We ran r2SCAN on interstitial O in amorphous In-Ga oxide (In:Ga = 1:5) (at a site where it rests at charge 0 as a peroxide ion, with O bonded to Ga at 1.97 Å, Ga at 2.01 Å, and O bonded to Ga at 1.92 Å, Ga at 2.02 Å) (remark: a learned potential made the glass; not checked against measurements, and a related check on crystals missed; a single hole may be bound too weakly; one site in one model; includes a lasting rearrangement of the glass; a lower form of another sort isn't counted) and found that its transition level below conduction band (-1/-2) is 1.84 eV and its transition level above valence band (-1/-2) is 0.08 eV.
We ran DD-PBE0 on O_i in a-In-Ga-Zn-O (In:Ga:Zn = 3:1:1) (at a site where it relaxes in charge state 0 to a peroxide ion, with O–In bonds of 2.26, 2.29 and 2.31 Å on one O and 2.27 and 2.28 Å on the other) (remark: a learned potential made the glass; not checked against measurements, and a related check on crystals missed; a single hole may be bound too weakly; one site in one model; includes a lasting rearrangement of the glass) and found that its transition level below conduction band (-1/-2) is 0.81 eV and its transition level above valence band (-1/-2) is 1.98 eV.
We ran DD-PBE0 on Cl on O's site in amorphous InGaZnO4 (cooled at 270 K/ps) (at an O site originally bonded to Ga at 1.82 Å, Ga at 1.84 Å, In at 2.31 Å) (remark: a learned potential made the glass; not checked against measurements; one site in one model; one of its charges may have a lower form; may include the glass's own relaxation; includes a lasting rearrangement of the glass) and found that its transition level below conduction band (+1/-1) is 0.13 eV.
When the Si_B–H_ad complex in free-standing monolayer h-BN is calculated with rev-vdW-DF2 (remark: the conduction band edge is a weakly bound state; such values missed their lab check), the transition level below conduction band (+1/0) is 6.21 eV.